Simulation summary

At the r²SCAN+rVV10 level, tetragonal Bi₂MgLa (space group P4/nmm) shows a magnetic moment of 0.11 μB/atom.
At the r2SCAN level, monoclinic Au₂CoHf₈ (space group C2/m) shows a magnetic moment of 0.00 μB/atom.
According to r2SCAN, orthorhombic In₂IrSc₈ (space group Immm) has a magnetic moment of 0.36 μB/atom.
According to r2SCAN, monoclinic CrMnMgS₄ (space group C2/c) has a magnetic moment of 0.00 μB/atom.
At the r²SCAN+rVV10 level, orthorhombic MnSbSe₃ (space group Pnma) shows a magnetic moment of 0.80 μB/atom.
According to r2SCAN, monoclinic Zn₂Au₃Ti₄ (space group C2/m) has a magnetic moment of 0.00 μB/atom.
According to r2SCAN, monoclinic Ta₂AgO₆ (space group C2/m) has a magnetic moment of 0.00 μB/atom.
At the r2SCAN level, tetragonal Ir₂CoZr (space group P4/mmm) shows a magnetic moment of 0.00 μB/atom.
At the r2SCAN level, hexagonal Sn₃Rh₂CoMg₃ (space group P6̄2m) shows a magnetic moment of 0.08 μB/atom.
According to r2SCAN, orthorhombic Pd₃Zr₅ (space group Pmmm) has a magnetic moment of 0.00 μB/atom.
According to r²SCAN+U, monoclinic FeLi₄AsO₆ (space group C2) has a magnetic moment of 0.00 μB/atom.
According to r2SCAN, tetragonal UOTe (space group P4/nmm) has a magnetic moment of 0.67 μB/atom.